Calculated properties

With DD-PBE0 on HSE06 geometries, we obtain for the magnesium–carbon complex (Mg$_\text{Si}$–C$_\text{Si}$) in 4H-SiC (4H polytype, charge 0, spin 1, on the hexagonal site of Si and the quasi-cubic site of Si, about C1 symmetry, nucleus: C with 3 C at 1.42 to 1.56 Å, part of the defect, 2.72 Å from the atom with the most spin) (remark: the ground state is unsure) a ¹³C isotropic hyperfine parameter a$_{iso}$ of 3.44 MHz, an anisotropic ¹³C HFC A$_{aniso}$ (A∥ = A$_{iso}$ + 2A_aniso) of -1.12 MHz and a ∫(ρ↑ − ρ↓) dV over the atom's Voronoi cell of -0.014 electrons. Calculations on the tin–magnesium complex (Sn$_\text{C}$–Mg$_\text{C}$) in cubic diamond (C) (charge +2, spin 1, about C3v symmetry, nucleus: C with 4 C at 1.51 to 1.56 Å, 1.51 Å from the atom with the most spin, mean of 6 alike) with DD-PBE0 on HSE06 geometries (remark: probably depends on the cell's size) yield a ¹³C isotropic hyperfine parameter a$_{iso}$ of -3.65 MHz, an anisotropic ¹³C HFC A$_{aniso}$ (A∥ = A$_{iso}$ + 2A_aniso) of 1.14 MHz and a ∫(ρ↑ − ρ↓) dV over the atom's Voronoi cell of 0.012 electrons.